formula, system, method, Pt partial atomic charge (Hirshfeld) [e], least positive Hirshfeld charge on one methyl ligand [e], max. Hirshfeld charge on one Me ligand [e], Hirshfeld charge on the NH2 ligand [e], Hirshfeld ρ_s(Pt), Hirshfeld spin on each CH₃ ligand
gaseous PtMe3(NH2)⁺, "doublet, cation of: amidotrimethylplatinum", ωB97X-D3(BJ), 0.62, -0.04, 0.10, 0.22, 0.16, 0